Simulation summary

When Fm-3m Au(111) on P4/nmm Ba2OTe(001) is calculated with r2SCAN+rVV10 with HSE06 band edges (remark: this method failed a lab check: a barrier's change between two metals on one substrate), the n-type Schottky barrier is 0.984 eV and the p-type Schottky barrier is 1.43 eV.
When Li3N(10-10)/Cr2O3(10-11) is calculated with r2SCAN+rVV10 with HSE06 band edges, the valence band offset (Li3N relative to Cr2O3) is 1.02 eV and the conduction band offset (Li3N relative to Cr2O3) is -1.52 eV.
When In(101) on La2SiO5(100) (X1 oxyorthosilicate structure) is calculated with r2SCAN+rVV10, the separation between the metal and substrate slabs is 2.78 angstrom.
We ran r2SCAN+rVV10 on Ac(100)/InGaN2(100) [wurtzite (11-20)] (remark: this method failed a lab check: work of separation) and found that its work of separation is 3.01 J/m^2.
We ran r2SCAN+rVV10 on HfO2(010) [Pbca]/cubic ZrO2(110), lattice match 2 and found that its work of separation is 2.16 J/m^2, its closest atomic contact across the interface is 1.97 angstrom and its interface dipole potential step ΔV is 2.31 eV.
When TiS2(0001)/Sc2O2S(0001) is calculated with r2SCAN+rVV10 with HSE06 band edges, the valence band offset (TiS2 relative to Sc2O2S) is -0.213 eV and the conduction band offset (TiS2 relative to Sc2O2S) is -2.84 eV.
We ran r2SCAN+rVV10 on P63/mmc MnBi(10-10) on Pm-3m BaNbO3(110) and found that its work of separation is 0.585 J/m^2 and its closest atomic contact across the interface is 1.90 angstrom.
When Bi2Te3 on CdI2 is calculated with r2SCAN+rVV10, the binding energy Eb is 10.9 meV/Å², the separation between the two sheets is 3.74 angstrom and the potential step due to the interface dipole is 0.0732 eV.
We ran r2SCAN+rVV10 with HSE06 band edges on an In(101)/NaF(001) stack and found that its n-type Schottky barrier is 3.23 eV.
When TiN(100)/AgInTe2(001) is calculated with r2SCAN+rVV10, the closest atomic contact across the interface is 2.87 angstrom and the interface dipole potential step ΔV is -2.95 eV.
We ran r2SCAN+rVV10 on Ga2AsP(100) [zincblende (110)]/SrTiN2(001), lattice match 2 and found that its work of separation is 0.931 J/m^2, its closest atomic contact across the interface is 1.94 angstrom and its interface dipole potential step ΔV is 2.60 eV.
When F-43m ZrCoBi(110) on I-42d CuGaSe2(110) is calculated with r2SCAN+rVV10 with HSE06 band edges, the valence band offset (ZrCoBi relative to CuGaSe2) is 0.0642 eV and the conduction band offset (ZrCoBi relative to CuGaSe2) is -0.00411 eV.
We ran r2SCAN+rVV10 on Pd2Si(11-21)/ScPt3(111) and found that its work of separation is 3.57 J/m^2, its closest atomic contact across the interface is 2.31 angstrom and its contact potential is 0.127 eV.
When YSb(100)/ErSb(100) is calculated with r2SCAN+rVV10, the work of separation is 1.50 J/m^2, the closest atomic contact across the interface is 3.08 angstrom and the contact potential is -0.0450 eV.
We ran r2SCAN with HSE06 band edges on CdZnTe2(001) contacted by YSi (remark: this method failed a lab check: a barrier's change between two contacts on one III–V crystal; this method failed a lab check: a barrier's change between two nitrides or other such compounds on Si or Ge) and found that its n-type Schottky barrier is 0.929 eV and its p-type Schottky barrier is 0.548 eV.
We ran r2SCAN+rVV10 on SrBi2Ta2O9(100)/SiS2(010) and found that its work of separation is 0.302 J/m^2, its closest atomic contact across the interface is 3.10 angstrom and its interface dipole potential step ΔV is 0.766 eV.
When Ti4O5(101)/BaSb2O6(10-11) is calculated with r2SCAN+rVV10, the closest atomic contact across the interface is 1.89 angstrom and the interface dipole potential step ΔV is -0.821 eV.
When the HoHg(110)/Sr2GeSe4(010) interface is calculated with r2SCAN+rVV10 with HSE06 band edges (remark: this method failed a lab check: a barrier's change between two metals on one substrate; 4f levels left out), the n-type Schottky barrier is 0.133 eV and the p-type Schottky barrier is 2.50 eV.
When a V(110)/SrO(001) stack is calculated with r2SCAN+rVV10 with HSE06 band edges, the n-type Schottky barrier is 0.771 eV.
We ran r2SCAN+rVV10 on NaMgF3(101)/Cu2ZnSnS4(001), lattice match 3 and found that its work of separation is 0.645 J/m^2, its closest atomic contact across the interface is 2.12 angstrom and its interface dipole potential step ΔV is -0.530 eV.
We ran r2SCAN+rVV10 on a Zn(0001)/baddeleyite-structured ZrO2(−111) stack and found that its separation between the metal and substrate slabs is 2.26 angstrom.
We ran r2SCAN+rVV10 on Hf(10-11)/Hf5Te4(110) and found that its work of separation is 2.07 J/m^2, its closest atomic contact across the interface is 2.75 angstrom and its contact potential is 0.658 eV.
We ran r2SCAN+rVV10 with HSE06 band edges on Fm-3m Al(100) on I-42d CuPN2(110), fit 3 (remark: this method failed a lab check: a barrier's change between two metals on one substrate) and found that its n-type Schottky barrier is 1.79 eV and its p-type Schottky barrier is 1.50 eV.
When CoSi(100)/Sr2ZnN2(001) is calculated with r2SCAN+rVV10 (remark: this method failed a lab check: work of separation), the work of separation is 1.27 J/m^2.